First-principles data

* Hg3SnS4 in Cmmm, no. 65: PBEsol density of electronic states g(E) within roughly 0.4 eV on either side of the Fermi level 0.232 states/eV per atom, ω_max(Γ) of the simulation cell 245.1 cm^-1
* CrWMoO9 in P2/m: TPSS density of electronic states g(E) within roughly 0.4 eV on either side of the Fermi level 0.243 states/eV per atom